Calculated properties

Compound, Space group, Case, Theory, Calculated bandgap energy [eV]
tetragonal Al4 Cu2 Ir2 Ru1(1 0 0) surface, I-4m2, 8.1 Å thick layer, HSE06, 0.00
triclinic Cl2 Li1(1 0 0) surface, P-1, 17.5 Å thick layer, PBEsol, 2.62
monoclinic Al2 In2 P1 Sb3(0 1 0) surface, Cm, 6.6 Å thick layer, PBEsol, 0.18
tetragonal Al4 Pt1 Rh3(1 1 0) surface, P4/mmm, 6.2 Å thick layer, HSE06, 0.00